{"formula": "Sc5Al2N7", "sg": "R-3m", "case": "+0.5% biaxial strain in the (0001) plane", "xc": "PET-OMat-S (machine-learned potential)", "total energy per atom referenced to zero strain [meV per atom]": 0.796, "mean in-plane normal stress in the tension-positive convention [GPa]": 2.390}
{"formula": "trigonal In3GaSe4", "sg": "#156", "case": "-1% strain applied along the [1-100] axis", "xc": "MACE-MPA-0+D3(BJ) (machine-learned potential)", "mean atomic volume [Å^3/atom]": 28.8}